| formula | case | functional | remark | relative energy of the parent bulk polymorph, referenced to bulk monoclinic P21/c [meV per cation] |
|---|---|---|---|---|
| free-standing HfO2 slab (parent phase: tetragonal P42/nmc, orientation: (110), cation layers: 3) | indexed on a 3.6 × 3.6 × 5.2 Å cell, bare | PBEsol on r2SCAN+rVV10 geometries | not checked against measurements | 134.8 |